rev-vdW-DF2 predicts that *AlF3 → *AlF2 + *F on the Al/Co-terminated CoAl(110) facet has a d(Al–F) at the transition state for the bond being cleaved of 2.61 Å, a magnitude of the imaginary frequency at the transition state in the rigid-slab approximation of 136 cm-1, a net atomic Bader charges summed over the adsorbate in the transition state of -0.53 e and a ZPE correction to Ea,fwd of -0.02 eV. rev-vdW-DF2 predicts that the reaction AlF* + H* → Al* + HF* on W(110) has a d(Al–F) at the transition state for the bond being cleaved of 4.20 Å, a forming F-H bond distance at the TS of 0.95 Å, a magnitude of the imaginary frequency at the transition state in the rigid-slab approximation of 93 cm-1, a net atomic Bader charges summed over the adsorbate in the transition state of 0.59 e and a ZPE correction to Ea,fwd of 0.03 eV. rev-vdW-DF2 gives the reaction AlCl3F* → AlCl3* + F* on Al-terminated Al3Ta(110) a d(Al–F) at the transition state for the bond being cleaved of 3.09 Å, a magnitude of the imaginary frequency at the transition state in the rigid-slab approximation of 96 cm-1, a net atomic Bader charges summed over the adsorbate in the transition state of -1.97 e and a ZPE correction to Ea,fwd of -0.02 eV. rev-vdW-DF2 gives the dissociation of adsorbed AlF into adsorbed Al and F on Mo(110) a d(Al–F) at the transition state for the bond being cleaved of 2.32 Å, a magnitude of the imaginary frequency at the transition state in the rigid-slab approximation of 185 cm-1, a net atomic Bader charges summed over the adsorbate in the transition state of -0.23 e and a ZPE correction to Ea,fwd of -0.03 eV. rev-vdW-DF2 gives the reaction AlF3* → AlF2* + F* on Al/Rh-terminated RhAl(110) a d(Al–F) at the transition state for the bond being cleaved of 3.06 Å, a magnitude of the imaginary frequency at the transition state in the rigid-slab approximation of 75 cm-1, a net atomic Bader charges summed over the adsorbate in the transition state of -0.56 e and a ZPE correction to Ea,fwd of -0.03 eV. rev-vdW-DF2 predicts that *Al(C2H5)2F → *Al(C2H5)2 + *F on the Al/Ni-terminated NiAl(110) facet has a d(Al–F) at the transition state for the bond being cleaved of 2.98 Å, a magnitude of the imaginary frequency at the transition state in the rigid-slab approximation of 47 cm-1, a net atomic Bader charges summed over the adsorbate in the transition state of -0.36 e and a ZPE correction to Ea,fwd of -0.02 eV. rev-vdW-DF2 gives the reaction AlF* → Al* + F* on Ru(0001) a d(Al–F) at the transition state for the bond being cleaved of 2.87 Å, a magnitude of the imaginary frequency at the transition state in the rigid-slab approximation of 72 cm-1, a net atomic Bader charges summed over the adsorbate in the transition state of 0.44 e and a ZPE correction to Ea,fwd of -0.03 eV. rev-vdW-DF2 gives Al–F scission in adsorbed Al(N(CH3)2)2F yielding surface-bound Al(N(CH3)2)2 and F fragments on Al/Ir-terminated IrAl(110) a d(Al–F) at the transition state for the bond being cleaved of 3.38 Å, a magnitude of the imaginary frequency at the transition state in the rigid-slab approximation of 36 cm-1, a net atomic Bader charges summed over the adsorbate in the transition state of -0.33 e and a ZPE correction to Ea,fwd of -0.05 eV. rev-vdW-DF2 gives the elementary step AlH2F* → AlH2* + F* on the Al-terminated (110) surface of γ-TiAl a d(Al–F) at the transition state for the bond being cleaved of 2.48 Å, a magnitude of the imaginary frequency at the transition state in the rigid-slab approximation of 81 cm-1, a net atomic Bader charges summed over the adsorbate in the transition state of -1.38 e and a ZPE correction to Ea,fwd of -0.06 eV. rev-vdW-DF2 predicts that the reaction Al(CH3)F2* → Al(CH3)F* + F* on Rh(211) has a d(Al–F) at the transition state for the bond being cleaved of 2.53 Å, a magnitude of the imaginary frequency at the transition state in the rigid-slab approximation of 143 cm-1, a net atomic Bader charges summed over the adsorbate in the transition state of 0.01 e and a ZPE correction to Ea,fwd of -0.04 eV. rev-vdW-DF2 predicts that the elementary step AlFI* + * → AlI* + F* on Al3Ti(110) with Al termination has a d(Al–F) at the transition state for the bond being cleaved of 2.68 Å, a magnitude of the imaginary frequency at the transition state in the rigid-slab approximation of 94 cm-1, a net atomic Bader charges summed over the adsorbate in the transition state of -1.13 e and a ZPE correction to Ea,fwd of -0.02 eV. rev-vdW-DF2 predicts that the elementary step Al(CH3)F2* + * → Al(CH3)F* + F* on RuAl(100) with Al termination has a d(Al–F) at the transition state for the bond being cleaved of 3.27 Å, a magnitude of the imaginary frequency at the transition state in the rigid-slab approximation of 97 cm-1, a net atomic Bader charges summed over the adsorbate in the transition state of -0.62 e and a ZPE correction to Ea,fwd of -0.03 eV.